First-principles data

AlGa3P2SbAs [No. 1], at a pressure of 4 GPa by r²SCAN => volume 21.8 Å³ per atom